IrPt2Al2 (P-3m1) (at 10 GPa) was studied in HSE06, where its lowest optical phonon at the zone centre (negative if imaginary) equals 137.7 cm⁻¹.